Simulation summary

formula  symmetry  system  method  remark  result
ZnCd2SeTe2  P3m1, trigonal  -  PET-OMAD-S (machine-learned potential)  -  bulk elastic modulus 45 GPa
PbSi5  C2/m  -  hybrid DFT (HSE06)  doubtful  electron band mass 0.24 m_0
Ag2HgGeTe4  I-42m, tetragonal  -  hybrid DFT (HSE06)  doubtful: the gap is so narrow that the bands may be inverted  electron band mass 0.03 m_0
MgCd2BeSe4  Pm, monoclinic  -  DFT (r2SCAN)  -  formation energy -0.92 eV atom⁻¹
Cd2Sn3O8  C2/m, monoclinic  -  r2SCAN0  -  computed band gap Eg 4.18 eV
Hf2AlO  P63/mmc, hexagonal  -  mBEEF  -  computed band gap Eg 0.00 eV
tetragonal CHN  -  -  DD-RSH-CAM  -  computed minimum direct band gap 12.04 eV
Ba2CuAl2  R-3m  -  MACE-MPA-0 (machine-learned potential)  -  bulk elastic modulus 13 GPa
RuRhGa2  P4/mmm  -  BEEF-vdW  -  bulk elastic modulus 186 GPa
MgZnSi2O6  I222, orthorhombic  -  optB86b-vdW+U  doubtful: it includes the strain energy of another functional's geometry  mixing energy relative to ZnSiO3 and MgSiO3 in the Ibam structure -1.958 meV/atom
L1₁-ordered PtCu  -  +3% biaxial strain parallel to (11-20)  DFT (r2SCAN)  without LO-TO splitting  highest phonon wavenumber at q = 0 (without LO–TO splitting) 203 cm^-1
Mg2Au4Se3S5  P1, triclinic  -  PET-OMat-S (machine-learned potential)  -  G_VRH 24.15 GPa; Young's modulus (Voigt–Reuss–Hill average) 62.88 GPa; max. Γ phonon freq. (computed cell) 342.1 cm^-1; mixing energy relative to MgAu2Se4 and MgAu2S4 in the I41/a structure 2.235 meV/atom; ν_VRH 0.302; longitudinal wave velocity of the polycrystalline aggregate 3.492 km s⁻¹